Calculated properties

* gas-phase dissociative electron attachment e⁻ + ZrCl2(OEt) → ZrCl(OEt) + Cl⁻: PBE0-D3(BJ)//ωB97X-D3(BJ) (remark: not checked against measurements; a ground state's spin is unsure) thermochemical threshold energy at 0 K 1.81 eV
* parallel bilayer of CdI2-type CaCl2 on InSe in AbbA CaB stacking, site letters run upward, cations lowercase and anions uppercase, layers constrained to equal in-plane lattice constants: rev-vdW-DF2 (remark: not checked against measurements; sensitive to the choice of valence shells) energy relative to AbbA BcA stacking -5.97 meV per unit cell, interlayer spacing between the facing atomic planes 3.014 Å
* interstitial O in amorphous InGaZnO4, at a site where it rests at charge 0 as a peroxide ion, with O bonded to Ga at 1.88 Å, Zn at 2.07 Å, and O bonded to Zn at 2.00 Å, Zn at 2.22 Å, Fermi level at the conduction band minimum, against ½O2: HISS (remark: a learned potential made the glass; not checked against measurements, and a related check on crystals missed; one site in one model) formation energy (charge 0) 1.17 eV
* a-In–Ga–Zn–O with cation ratio In:Ga:Zn = 2:1:1, Zn atom (neighbours O at 1.96, 2.00, 2.07, 2.14 and 2.15 Å; nearest metal In at 2.96 Å; 2.23 Å from the defect) at an O vacancy (charge +2; the missing O was bonded to 2 In, 1 Ga and 1 Zn; nearest metals Zn at 2.2 Å, Ga at 2.4 Å, In at 2.4 Å, In at 2.6 Å and Zn at 3.5 Å): r2SCAN ΔSCF (remark: not checked against measurements; a learned potential made the glass; without the cell's charged background, about 0.2 eV higher per unit of positive charge) core-level Zn 2p binding-energy shift (relative to its element's mean in the defect-free film) 0.24 eV
* Bi_5 cluster adsorbed on Ta(110), unreacted with the surface: r2SCAN+rVV10 (remark: this method missed its lab check; a larger cell may hold a lower, longer shape) energy of the heaped or upright form less the flat-lying form 5.32 eV
* a-Ta₂O₅ slab with 4.7 surface OH per nm², reaction HfCp2Me2 → Hf(C5H5)2Me* + Me* (HfCp2Me2 = bis(cyclopentadienyl)dimethylhafnium), supercell area 1.27 nm², p_gas = 10 Pa: transition-state theory on ωB97M-V//r2SCAN+rVV10 (remark: r2SCAN+rVV10 missed its lab check on sticking probabilities; one patch of a glass that a learned potential made; the product can fall back, so it assumes a further step that takes 1 s; the slab has a lower form; with estimated vibrations) log10 of the net rate per site in s⁻¹, ignoring competing reactions (150 °C) 2.8, log10 of the net rate per site in s⁻¹, ignoring competing reactions (250 °C) 0.7, log10 of the net rate per site in s⁻¹, ignoring competing reactions (350 °C) -1.8, log10 of the net rate per site in s⁻¹, ignoring competing reactions (450 °C) -3.7
* magnesium–selenium neutral-atom pair in isolation, lowest electronic state obtained, classical binary collision, repulsive part of the potential only, energy in the centre-of-mass frame: scalar-relativistic LDA (remark: not checked against measurements) momentum-transfer cross section (at 100 eV) 3.11 Å², momentum-transfer cross section (at 300 eV) 1.80 Å², momentum-transfer cross section (at 1000 eV) 0.901 Å², momentum-transfer cross section (at 3000 eV) 0.412 Å²
* P-doped Ge (Fd-3m, 3.4×10²⁰ cm⁻³, 0.781 at.% substitutional P), neutral dopants on a regular lattice, r2SCAN cell of the dopant-free crystal, SOC off, L valley used for the CBM: HSE06 on r2SCAN geometries (remark: this method missed its lab check; the sampled k-points may miss some valleys) rise of the absorption edge (undoped host with as many electrons in jellium) 0.345 eV, optical effective mass (undoped host with as many electrons in jellium) 0.145 m_e, unscreened plasma energy (undoped host with as many electrons in jellium) 1.80 eV